With DFT-HSE06, we obtain for Ag2Ga2SO3 [C2] an average distance from S to its 4 nearest neighbors of 2.419 Å and an average distance from O to its 4 nearest neighbors of 2.155 Å.